First-principles data

Within PBE0-D3(BJ), gaseous [Li(OiPr)]2 is found to have a molecular dipole of 0.01 D, an energy of the highest-lying occupied molecular orbital of -6.20 eV, a calculated E_gap (HOMO-LUMO) of 5.68 eV, an E_ZPE of 519.9 kJ/mol, a standard entropy S° at 298 K of 468 J/(mol K) and a harmonic wavenumber of the strongest infrared band of 1221 cm^-1.

Within rev-vdW-DF2, gaseous Zr(C12H17)(C7H7) (C12H17 has SMILES C=C[CH-]C1=CCC2CC1C2(C)C, C7H7 has SMILES C1=CC=C[CH-]C=C1) (from the crystal with space group P212121, 4 formula units per primitive cell, an ordered model of a disordered crystal) is found to have a total dipole moment μ_tot of 2.37 D and a mean Zr–C bond distance of 2.434 Å.

Within PBE0-D3(BJ), gaseous Sc(NHMe)3 is found to have a molecular dipole of 0.43 D, an energy of the highest-lying occupied molecular orbital of -6.01 eV, a calculated E_gap (HOMO-LUMO) of 5.02 eV, an E_ZPE of 417.8 kJ/mol, a standard entropy S° at 298 K of 455 J/(mol K) and a harmonic wavenumber of the strongest infrared band of 2984 cm^-1.

gaseous BiH2(NH2) was studied in PBE0-D3(BJ), where its molecular dipole equals 1.32 D, its energy of the highest-lying occupied molecular orbital equals -7.25 eV, its calculated E_gap (HOMO-LUMO) equals 6.30 eV, its E_ZPE equals 98.9 kJ/mol, its standard entropy S° at 298 K equals 295 J/(mol K) and its harmonic wavenumber of the strongest infrared band equals 1768 cm^-1.